Simulation summary

Q: What does harmonic transition-state theory on RPBE//rev-vdW-DF2 give for MoOCl₃* → MoCl₃* + O* on Mo(110) precovered with 10.7 CO/nm² (A = 1.12 nm²) (remark: the saddle has no imaginary mode on a rigid slab; an earlier saddle may be higher; may be too fast, as any rise to the separated fragments isn't counted)?
A: The common logarithm of the reaction probability per surface collision from the gas phase at 300 °C, layer blocking not included is -34.4.

Q: What does rev-vdW-DF2 give for an ordered monolayer of the amine C12H27N (R-NH2 → RNH2*, R = dodecyl) on bare TiC(100) surface (packing density 4.29 molecules/nm², 2 per supercell) (remark: not checked against measurements)?
A: The ΔE_rxn per molecule (vs uncoated surface + gas, negative if favourable) is -1.73 eV, the grafting energy per unit area from the vapour onto the ungrafted surface (negative = favourable) is -7.4 eV/nm² and the φ (uncoated substrate) is 4.71 eV.

Q: What does ωB97X-D3(BJ) give for the reactant complex of the gas-phase ligand exchange PtH2(CH3)Cp + BH3 → PtH3Cp + BH2CH3 (singlet)?
A: The entropy change from the isolated reactants at 298 K and 1 bar is -140.3 J/(mol K), the d(Pt–B) of the additional bond between the reactants is 2.58 Å, the Mayer bond order of the additional Pt–B bond between the two reactants is 0.23, the d(H–B) of the additional bond between the reactants is 1.50 Å, the Mayer bond order of the additional H–B bond between the two reactants is 0.28 and the Hirshfeld partial charge summed over the first reactant's atoms is 0.34 e.

Task: estimate the r2SCAN+rVV10 result for a 6-layer stack of WSe₂ in AbA BcB AbA BcB CaC AbA stacking (sites labeled bottom to top, uppercase for anions and lowercase for cations) (remark: not checked against measurements).
Answer: mean electrostatic potential at the atomic positions in layer 2 referenced to that in layer 1 (bottom layer counted first) -38.9 mV, interlayer charge transfer (electrons moving from layer 1 up to layer 2) 1.37 ×10¹² cm⁻², mean electrostatic potential at the atomic positions in layer 3 referenced to that in layer 2 (bottom layer counted first) 47.1 mV, interlayer charge transfer (electrons moving from layer 2 up to layer 3) -1.49 ×10¹² cm⁻², mean electrostatic potential at the atomic positions in layer 4 referenced to that in layer 3 (bottom layer counted first) -48.2 mV and interlayer charge transfer (electrons moving from layer 3 up to layer 4) 1.48 ×10¹² cm⁻²

Task: estimate the r2SCAN+rVV10 on rescaled rev-vdW-DF2 geometries result for Ge_Co in CoSi₂(110) (top surface layer, Co/Si-terminated) (remark: the same calculation in rev-vdW-DF2 missed its lab check on pure metals).
Answer: energy to replace one cobalt atom with germanium, using solid germanium and ferromagnetic solid cobalt as reservoirs 0.34 eV and segregation energy ΔE_seg referenced to a like site 3.8 Å beneath the surface (negative values favour this site) -2.02 eV

Task: estimate the PBEsol ΔSCF on r2SCAN+rVV10 geometries result for a C atom (bonded to 3 H and C; 2.8 Å above the adsorbate-free surface's top heavy atom) of intact adsorbed dicobalt hexacarbonyl tert-butylacetylene on bare Cu(111) (coverage 0.67 per nm²) (remark: not checked against measurements; partly dissociated, with a bond stretched by over 18%).
Answer: core-level C 1s binding-energy shift (relative to C bonded to 3 H and C in gaseous CCTBA, after adding the adsorbate-free surface's work function) -1.69 eV

Task: estimate the r2SCAN+rVV10 result for a C atom (in C4H13N2Si; bonded to 3 H and N; one of 4 alike) of the adsorbed product of the step Si-H* + SiH(NMe2)3 → Si-SiH(NMe2)2* + HNMe2 on H:Si₀.₅Ge₀.₅(100)-(2×1) with both atoms of every dimer singly H-terminated (surface coverage 0.82 nm⁻²) (remark: one random arrangement of the alloy; the product may have lower forms).
Answer: distance from C to its nearest bonded H neighbour 1.09 Å, length of the longest carbon–hydrogen bond 1.10 Å, C–N bond length 1.45 Å and z − z(top heavy atom of the adsorbate-free surface) 3.9 Å

Q: What does r2SCAN on HSE06 geometries give for Se on Si's site next to Te on Si's site in diamond cubic Si (Fd-3m) (charge +1, spin 1/2, about C3v symmetry, nucleus: Si with 3 Si at 2.33 to 2.35 Å and 1 Te at 2.57 Å, 4.83 Å from the atom with the most spin, mean of 3 alike) (remark: probably depends on the cell's size; sensitive to the k-mesh)?
A: The spin density integrated over the atom's Voronoi cell is 0.015 electrons.

Q: What does r2SCAN on HSE06 geometries give for W on Hf's site next to Y on Hf's site in HfZrO4 (Pc) (polar orthorhombic phase, Hf and Zr in alternate (001) planes, charge -1, spin 1, about C1 symmetry, nucleus: Y with 7 O at 2.16 to 2.35 Å, part of the defect, 3.51 Å from the atom with the most spin) (remark: hardly checked against measurements for such a metal; the isotropic part lacks core polarization)?
A: The A_iso(⁸⁹Y) is -1.99 MHz and the Y-89 axial HFCC b (A∥ = a_iso + 2b) is -0.17 MHz.

Task: estimate the r²SCAN result for an O atom (bonded to 4 In; 3.49 Å from the defect) at an O vacancy (charge 0; the missing O was bonded to 3 In; nearest metals In at 2.3 Å, In at 2.3 Å, In at 2.4 Å, In at 2.8 Å and In at 3.2 Å) in a-In-Zn-O (cation ratio In:Zn = 5:1) (remark: not checked against measurements; a learned potential made the glass; with the core hole its sign may differ).
Answer: initial-state O 1s core-level binding energy shift relative to the O average in the defect-free film 0.29 eV and defect-induced initial-state shift in the O 1s binding energy of the same atom 0.10 eV

Q: What does r2SCAN+rVV10 give for an AbC CbA-derived HfSSe/SnS₂ bilayer with the upper HfSSe layer translated by 5/6 of the long diagonal, Se-Hf-S from the bottom (in-plane positions lettered from the bottom up, anions as capitals, layers strained to match, AbC AcB corresponds to 1/3) (remark: not checked against measurements)?
A: The total energy relative to the AbC AcB stacking is 39.20 meV per unit cell, the vdW gap d_vdW (atomic plane to atomic plane) is 3.480 Å and the out-of-plane potential difference (top minus bottom, in vacuum) is -7.0 mV.

Task: estimate the r2SCAN+rVV10 result for HfO₂:Sc (Pca2₁, 6.25% cation-site substitution, 1.56% of O sites vacant for charge balance) ((001) epitaxial film, biaxial strain of +2%, alloy modelled by one Hf₃₀Sc₂O₆₃ SQS, spatially uniform switching via a tetragonal structure) (remark: the tetragonal structure is no minimum here, so the path may pass by others).
Answer: mean anion displacement relative to the cations 0.504 Å and effective charge of an anion over its travel -1.86 e

Task: estimate the LAK on r2SCAN geometries result for 4H-SiC (P63mc) with Mg on 2.78% of the C sites (1.3×10²¹ cm⁻³) (periodic array of neutral dopants, site beside 4 Si (quasi-cubic), at the undoped r2SCAN lattice, site symmetry 1, no spin-orbit coupling) (remark: not checked against measurements; another form is close in energy, and other methods may prefer it).
Answer: calculated centroid of the lowest in-gap impurity band above the VBM 1.56 eV, calculated bottom of the lowest dopant-induced band in the gap, with respect to the VBM 1.34 eV, calculated upper edge of the lowest in-gap impurity band above the VBM 1.74 eV, occupancy of the lowest in-gap impurity band 100 %, Mg-projected weight of the lowest gap impurity band 5 % and share on Mg's neighbours of the lowest impurity band in the gap 43 %

Task: estimate the r2SCAN on HSE06 geometries result for a C atom occupying an O lattice site complexed with an Y atom occupying a Hf lattice site in ferroelectric orthorhombic HfO₂ (charge 0, spin 1/2, on the O site with 4 Hf at a mean 2.18 Å, about C1 symmetry, nucleus: Hf with 6 O at 2.03 to 2.23 Å and 1 C at 2.21 Å, 2.21 Å from the atom with the most spin) (remark: the electron may be partly the host's own).
Answer: spin density integrated over the atom's Voronoi cell -0.003 electrons

Q: What does r²SCAN give for a Sc atom occupying a Ce lattice site in ceria (CeO₂) (total magnetic moment 1 μB for q = 0 and 0 μB for q = -1) (remark: such values missed their lab check)?
A: The effective mode energy in charge state 0, one-dimensional 0/-1 configuration coordinate is 27 meV, the Franck–Condon relaxation energy in charge state -1 after a vertical transition from charge state 0 is 1.12 eV, the Huang–Rhys factor in charge state -1, starting from the geometry of charge state 0 is 31, the effective mode energy in charge state -1, one-dimensional 0/-1 configuration coordinate is 33 meV and the PL FWHM (0 K, electron capture, initial charge 0) is 0.52 eV.

Task: estimate the HSE06 on r2SCAN+rVV10 geometries result for Al₀.₇₅Sc₀.₂₅N in the NaCl (B1) structure containing 8.33% calcium and 8.33% titanium on the metal sites (zero stress, one Al₂₈Sc₁₂Ti₄Ca₄N₄₈ special quasirandom structure (SQS)) (remark: not checked against measurements).
Answer: E_VBM − E_VBM(wurtzite), aligned at the anions 0.87 eV and shift of the conduction band minimum from its wurtzite-phase value, referenced to the anions -0.68 eV

Q: What does r²SCAN give for a Zn atom (bonded to 4 O; 3.78 Å from the defect) at an O vacancy holding one H (charge -1; as H on metal; the missing O was bonded to 2 In and 2 Zn; nearest metals Zn at 1.7 Å, Zn at 2.0 Å, In at 2.3 Å, In at 2.4 Å and Ga at 3.5 Å) in amorphous 5:1:3 indium-gallium-zinc oxide (remark: such values missed their lab check; a learned potential made the glass; it may ionize in a larger cell; metals trap two of the electrons, and in HSE06 such forms are almost never as stable as charge +1)?
A: The ⁶⁷Zn C_Q is -34.3 MHz and the asymmetry ηQ of the quadrupole coupling tensor is 0.50.

Q: What does rev-vdW-DF2 give for an ordered monolayer of the carboxylic acid C19H38O2 (R-COOH → RCOO* + ½ H2, R = octadecyl) on unmodified platinum (111) (packing density 3.75 molecules/nm², 1 per supercell) (remark: this kind of calculation missed its lab check)?
A: The monolayer height, measured from the uncoated surface's highest atom to the molecules' highest atom with H omitted is 17.7 Å.

Q: What does r2SCAN molecular dynamics give for a recoil event initiated on the antimony sublattice of GaSb (F4̄3m) (site with 4 Ga first neighbours, 144-atom cell, 0 K) (remark: not checked against measurements)?
A: The mean threshold displacement energy for any lasting damage, over 6 random directions is 13.6 eV, the minimum displacement threshold energy over 10 directions tested, for any lasting defect is 7.93 eV, the average Ed for Frenkel-pair formation, not necessarily of the PKA, over 6 random directions is 14.7 eV and the minimum Ed for Frenkel-pair formation over 10 recoil directions, any atom displaced is 7.93 eV.

Q: What does r2SCAN+rVV10 give for Si-doped polar orthorhombic (Pca2_1) Hf₀.₅Zr₀.₅O₂ with Si on 3.12% of the cation sites and uncompensated vacancies on 3.12% of the O sites (stress-free, single Zr₁₆Hf₁₅SiO₆₂ special quasirandom structure, collective polarization reversal through the nonpolar tetragonal intermediate) (remark: not checked against measurements)?
A: The activation barrier for ferroelectric switching is 39.5 meV per formula unit, the relative energy of the reversed state (initial state = 0, dopants not redistributed) is 18.4 meV per formula unit and the half of the polarisation reversal 2P_s along the c-axis is 51.5 μC/cm2.

Task: estimate the r2SCAN molecular dynamics result for a recoil event initiated on the gallium sublattice of InGaAs₂ (CuAu-ordered ZB, knock-on atom with 4 As neighbours, 144-atom box at 0 K, near-[1̄1̄1̄] recoil (≈3° off), 68° off the nearest bond, undeflected path passing 2.2 Å from the In atom 3.5 Å ahead, single 7.57 eV recoil run).
Answer: E_kin of the PKA at 58 fs 3.02 eV, E_kin of the PKA at 91.42 fs 1.09 eV, E_kin of the PKA at 135.01 fs 0.31 eV, E_kin of the PKA at 195.01 fs 0.13 eV, E_kin of the PKA at 292.51 fs 0.04 eV and E_kin of the PKA at 435.01 fs 0.00 eV

Q: What does HISS give for the O interstitial near the Al₂O₃/4H-SiC(0001) interface (5.2 Å into a-Al₂O₃ from interface 2 (C-face 4H-SiC(0001̄)/Al₂O₃), coordinated by 2 Al in charge state 0, by 3 Al in charge state -2) (remark: one site in one model; one charge is only metastable; its depth differs with its charge; the same calculation in HSE06 missed its lab check)?
A: The Et − Ev (-1/-2), 4H-SiC is -0.41 eV.

Task: estimate the LDA result for indium and yttrium co-doped AlN, hexagonal BN-like polymorph with planarity enforced, 16.7% and 16.7% of cation sites respectively (zero stress, one Al₃₂In₈Y₈N₄₈ special quasirandom structure (SQS)) (remark: not checked against measurements).
Answer: unit-cell edge length a 3.455 Å and lattice constant c 4.443 Å

Task: estimate the HSE result for a Ge atom occupying a Si lattice site complexed with a Hf atom occupying a Si lattice site in quartz (SiO₂) (P3₂21) (charge -1, spin 1/2, about C1 symmetry, nucleus: O with 1 Si at 1.59 Å and 1 Ge at 1.83 Å, 1.83 Å from the atom with the most spin) (remark: a lower, rearranged state exists).
Answer: spin-up minus spin-down p occupation in the atom's PAW sphere 0.097 electrons

Q: What does PBEsol on r2SCAN geometries give for V impurity in RuSi (Pm3̄m) (chemical-potential range limited by precipitation of the pure elements or by vacancies forming spontaneously, without other compounds as competing phases) (remark: the same calculation in r2SCAN missed its lab check; the lone guest isn't fully relaxed; this route is in doubt)?
A: The equilibrium activation energy for diffusion by the Ru vacancy mechanism, relative to its most stable site (Ru-rich limit) is 5.58 eV and the Q (V_Ru mechanism, equilibrium, Si-rich, from the most stable site) is 4.07 eV.

Q: What does GGA-PBEsol give for the band of the Hf-O stretch of O bonded to Hf and two Zr (mixed with the skeletal bend at Zr bonded to seven O; one mode per cell) at the reacting site after the step HfCl4 → HfCl3* + Cl* on adsorbate-free monoclinic ZrO₂(1̄11) (simulation cell of 1.3 nm²) (remark: such values missed their lab check in r2SCAN+rVV10; the product may have lower forms)?
A: The harmonic vibrational frequency is 662 cm⁻¹.

Task: estimate the G0W0@ωB97X-D3(BJ)//ωB97X-D3(BJ) result for gaseous MgCpPh (name: (cyclopentadienyl)(phenyl)magnesium) (remark: not checked against measurements).
Answer: binding energy of occupied level 8, counted from the highest, with levels of like energy grouped 13.7 eV, binding energy of occupied level 9, counted from the highest, with levels of like energy grouped 13.9 eV, binding energy of occupied level 10, counted from the highest, with levels of like energy grouped 14.3 eV, binding energy of occupied level 11, counted from the highest, with levels of like energy grouped 14.9 eV, binding energy of occupied level 12, counted from the highest, with levels of like energy grouped 16.6 eV and binding energy of occupied level 13, counted from the highest, with levels of like energy grouped 17.7 eV

Task: estimate the r²SCAN result for Ni substituting for Al at a c-type threading screw dislocation (TSD) in AlN (P6₃mc) (screw dislocation, b = [0001], line parallel to b, lowest-energy core configuration found, 1 defect per 10.0 Å of dislocation length) (remark: this method missed its lab check in Si).
Answer: dislocation binding energy for a Fermi level 1.18 eV above the valence band maximum, positive if attractive 3.15 eV and dislocation binding energy for a Fermi level 3.33 eV above the valence band maximum, positive if attractive 2.72 eV

Q: What does RPBE on rescaled r2SCAN geometries give for a freestanding [001]-oriented nanowire, 0.59 nm in diameter, of W₂N (I4₁/amd) (wire stoichiometry W₁₂N₆, 18 atoms in the 1D unit cell, temperature 300 K, axial current flow) (remark: not checked against measurements; functionals differ widely on its moments; gapped, so only thermal carriers conduct and the value is very unsure)?
A: The ballistic conductance is 0.758 G₀, the Sharvin conductance per unit cross section GSh/A is 0.209 ×10¹⁵ S/m², the ballistic G/A as a fraction of the bulk value is 0.289 and the conductivity normalised by its bulk value at the same constant τ is 0.138.

Q: What does r²SCAN give for Cu on In's site near the interface of amorphous HfO2 on amorphous In3GaZn2O8 (0.6 Å into the amorphous In3GaZn2O8 from interface 2, at a site bonded to 6 O) (remark: one site in one model; one charge is only metastable; a lower electronic state wasn't relaxed)?
A: The Et − Ev (-1/-2), a-In₃GaZn₂O₈ is 2.40 eV.

Q: What does ωB97M-V//ωB97X-D3(BJ) give for the gas-phase ligand exchange Rh(acac)(cod) + AlCl3 → Rh(cod)Cl + Al(acac)Cl2 (acac: acetylacetonate, cod: 1,5-cyclooctadiene) (remark: not checked against measurements)?
A: The ΔH_rxn at 298 K is -84.2 kJ mol⁻¹, the Gibbs free energy change for the reaction at 100 °C and 1 bar is -90.9 kJ mol⁻¹, the Gibbs free energy change for the reaction at 200 °C and 1 bar is -92.7 kJ mol⁻¹, the Gibbs free energy change for the reaction at 300 °C and 1 bar is -94.5 kJ mol⁻¹ and the Gibbs free energy change for the reaction at 400 °C and 1 bar is -96.3 kJ mol⁻¹.

Task: estimate the HSE result for the P21/c monoclinic phase of Hf₀.₅Zr₀.₅O₂ with K dopants at 6.25% of cation sites and charge-neutralizing O vacancies at 4.69% of sites (zero stress, one Hf₁₅Zr₁₅K₂O₆₁ special quasirandom structure (SQS)) (remark: not checked against measurements).
Answer: calculated band gap (counting any defect levels) 5.2 eV